Computed values

- B₂Ba₃Pd₇ (R-3m): r2SCAN meta-GGA magnetization M 0.00 μ_B/atom
- Ag₃Dy₂RbTe₅ (Cmcm): r²SCAN+rVV10 (remark: 4f moments left out) magnetization M 0.00 μ_B/atom
- GeNa₂Te₄ (P2₁/c): HSEsol magnetization M 0.00 μ_B/atom
- Fe₇Mn (I4/mmm): r2SCAN meta-GGA magnetization M 2.79 μ_B/atom
- AgCuSe2 (C2/m): r²SCAN+rVV10 magnetization M 0.00 μ_B/atom
- Cs₂Se₅Th₂ (Cmce): r²SCAN+rVV10 magnetization M 0.00 μ_B/atom
- periclase (magnesium monoxide): r²SCAN+U magnetization M 0.00 μ_B/atom
- CuAl2-type Ta2Ni (I4/mcm): r2SCAN meta-GGA magnetization M 0.00 μ_B/atom
- LiNiO₄Sb (P4₁22): r²SCAN+rVV10 magnetization M 0.00 μ_B/atom
- MnAsO3 (Pnma): r²SCAN+U magnetization M 0.00 μ_B/atom
- P₄Pd₂Ra (I4/mmm): r2SCAN meta-GGA magnetization M 0.00 μ_B/atom
- O₂₂V₉ (P2₁/m): r2SCAN meta-GGA (remark: the magnetic order is undecided) magnetization M 0.03 μ_B/atom
- AlCuY (P-62m): r2SCAN meta-GGA magnetization M 0.00 μ_B/atom
- La4Pd3Pb4 (R3): r2SCAN meta-GGA magnetization M 0.00 μ_B/atom
- CdAs₂O₆ (cadmium metaarsenate) (P-31m): r2SCAN meta-GGA magnetization M 0.00 μ_B/atom
- AlHNaP (P3m1): r2SCAN meta-GGA magnetization M 0.00 μ_B/atom